{"compound": "Ta2O5", "space_group": "Cm", "system": "+4.5% uniaxial strain along [001]", "method": "PBE", "me* [m₀]": 2.39}